With DFT-PBE, we obtain for SnTi₂HfY₄O₁₄ (C2/m) an atomic volume of 12.7 Å^3/atom.
With DFT-PBEsol, we obtain for Sr2ZrTiO6 (P4mm) an atomic volume of 13.1 Å^3/atom.
With MACE-MPA-0+D3(BJ) (machine-learned potential), we obtain for IrK₄O₄ (I4/m) an atomic volume of 18.0 Å^3/atom.
With DFT-PBEsol, we obtain for Bi₂Se (P3̄m1) an atomic volume of 30.0 Å^3/atom.